PBE+D3 predicts that PbSnCa4O8 (space group P2/m, No. 10) has a frequency of the highest optical mode at Γ in the computed cell of 557.5 1/cm and an alloy formation enthalpy from the Pbam parent compounds Ca2PbO4 and Ca2SnO4 of 2.294 meV/atom.
PBE predicts that substitutional cadmium on the sodium site (CdNa) in FeNaAs (space group P4/nmm, No. 129) (1 out of 8) has a substitution energy E_sub of 0.9 eV.
LDA predicts that a freestanding sheet of PbSe (space group Cmcm, No. 63) (1-layer) has a cleaving energy of 0.4 J/m2.
LDA gives the (0001) surface of FeCo2 (space group P-3m1) (18.5 Å film) a net spin moment of 1.9 μB/atom.
vdW-DF-cx gives alpha-SnO (space group P4/nmm) (remark: doubtful: it includes the strain energy of another functional's geometry) an E_form of -1.5 eV atom⁻¹. Experiment gives it a formation enthalpy of -285.8 kJ/mol (298 K).
PBE predicts that a (11-20)-oriented Al4CoRu surface (space group R-3m, No. 166) (film thickness 6.1 Å) has an electronic DOS in a window of about ±0.2 eV centered on the Fermi energy of 0.527 states/eV per atom.
PBEsol gives Cu3Co2 (space group Immm, No. 71) an electronic DOS in a window of about ±0.2 eV centered on the Fermi energy of 1.044 states/eV per atom, a spin polarization P close to the Fermi level of -68.16 % and a largest local spin magnetic moment μ_spin of 1.644 μB.
PBEsol predicts that Sn3Si5 (space group Amm2, No. 38) has a mean atomic volume of 25 Å³/atom.
SevenNet-l3i5 (machine-learned potential) gives substitutional antimony on the lead site (SbPb) (site 1 of 3) in Pb3GeSi3C5 (space group P3m1, No. 156) (1 out of 9) a substitution energy E_sub of -1.4 eV.
PBE+D4 predicts that MgCaSiCO6 (space group R3, No. 146) has a conduction-band effective mass of 0.79 m₀.
rev-vdW-DF2 gives a (110)-oriented Si2CGe surface (space group I-42d, No. 122) (film thickness 3.5 Å) an ionization potential (IP) of 5.1 eV.
HSE06@PBE predicts that LuBiAl2O6 (space group R3) has a calculated widest DOS gap near the Fermi level EF of 4.311 eV and a calculated E_gap (HOMO-LUMO) of 4.311 eV.